DFT results

| crystal | space group | system | theory | result |
|---|---|---|---|---|
| Ta2Se3 | P2_1/m | -2.4% biaxial strain in the (100) plane | HSE12s+SOC | density of states within about 0.2 eV of the Fermi energy 0.271 states/eV per atom |
| BaAu2P4 | I4/mmm | - | HSE06 | density of states within about 0.2 eV of the Fermi energy 0.216 states/eV per atom; Hill shear modulus 28.62 GPa; E_VRH 77.01 GPa; Hill-averaged Poisson ratio 0.345 |